First-principles data

| compound | space group | theory | result |
|---|---|---|---|
| Mg3Pt4Cu | P4/mmm | r2SCAN meta-GGA | Pt 5d electron count per atom (filled states) 9.3; Pt 5d-band center vs. E$_F$ (occupied states) -3.09 eV; Cu 3d electron count per atom (filled states) 9.8; Cu 3d-band center vs. E$_F$ (occupied states) -2.29 eV |
| Ni$_3$Zn$_2$Sb | #164 | r2SCAN meta-GGA | Sb 5p electron count per atom (filled states) 3.9; Sb 5p-band center vs. E$_F$ (occupied states) -5.13 eV |
| Rb$_2$NbCl$_6$ | #139 | r2SCAN+rVV10 | Rb 4p electron count per atom (filled states) 6.0; centroid of the occupied Rb 4p PDOS (E$_{VBM}$ = 0) -10.84 eV; Nb 4d electron count per atom (filled states) 3.5; Cl 3p electron count per atom (filled states) 5.5; centroid of the occupied Cl 3p PDOS (E$_{VBM}$ = 0) -3.77 eV |
| C$_6$H$_8$ClN$_3$O$_5$ | #2 | r2SCAN+rVV10 | N 2p electron count per atom (filled states) 3.2; centroid of the occupied N 2p PDOS (E$_{VBM}$ = 0) -5.82 eV; Cl 3p electron count per atom (filled states) 1.4; centroid of the occupied Cl 3p PDOS (E$_{VBM}$ = 0) -7.61 eV |
| Ca$_2$Pd$_4$Zn$_3$ | #64 | r2SCAN meta-GGA | Pd 4d electron count per atom (filled states) 9.6; Pd 4d-band center vs. E$_F$ (occupied states) -2.98 eV; Zn 3d electron count per atom (filled states) 10; Zn 3d-band center vs. E$_F$ (occupied states) -7.23 eV |
| Sn6Ru4Ce | I-42m | r2SCAN meta-GGA | Sn 5s electron count per atom (filled states) 1.4; Sn 5s-band center vs. E$_F$ (occupied states) -7.30 eV; Sn 5p electron count per atom (filled states) 2.4; Sn 5p-band center vs. E$_F$ (occupied states) -2.80 eV |
| C8H4BrN2OTl | P21/c | r2SCAN+rVV10 | Tl 6s electron count per atom (filled states) 1.9; centroid of the occupied Tl 6s PDOS (E$_{VBM}$ = 0) -3.20 eV; Tl 6p electron count per atom (filled states) 0.6; centroid of the occupied Tl 6p PDOS (E$_{VBM}$ = 0) -3.25 eV; C 2p electron count per atom (filled states) 2.6; centroid of the occupied C 2p PDOS (E$_{VBM}$ = 0) -5.01 eV |
| LaYPt$_4$Sn$_2$ | #187 | r2SCAN meta-GGA | Pt 5d electron count per atom (filled states) 9.0; Pt 5d-band center vs. E$_F$ (occupied states) -3.34 eV; Sn 5s electron count per atom (filled states) 1.4; Sn 5s-band center vs. E$_F$ (occupied states) -8.17 eV; Sn 5p electron count per atom (filled states) 2.8; Sn 5p-band center vs. E$_F$ (occupied states) -3.61 eV |
| Sc$_2$FePtC | #123 | r2SCAN meta-GGA | C 2p electron count per atom (filled states) 3.6; C 2p-band center vs. E$_F$ (occupied states) -3.39 eV |
| CsCdIBr2 | P21/m | r2SCAN+rVV10 | Cs 5p electron count per atom (filled states) 6.0; centroid of the occupied Cs 5p PDOS (E$_{VBM}$ = 0) -6.79 eV; Cd 4d electron count per atom (filled states) 10; centroid of the occupied Cd 4d PDOS (E$_{VBM}$ = 0) -7.28 eV; I 5p electron count per atom (filled states) 5.6; centroid of the occupied I 5p PDOS (E$_{VBM}$ = 0) -0.70 eV |
| Mg$_4$Mo$_2$O$_9$ | #15 | r2SCAN+U | Mo 4d electron count per atom (filled states) 3.5; centroid of the occupied Mo 4d PDOS (E$_{VBM}$ = 0) -5.01 eV; O 2p electron count per atom (filled states) 5.1; centroid of the occupied O 2p PDOS (E$_{VBM}$ = 0) -3.90 eV |
| NiV2(PO4)3 | P-1 | r2SCAN+U | O 2p electron count per atom (filled states) 5.0; centroid of the occupied O 2p PDOS (E$_{VBM}$ = 0) -4.88 eV |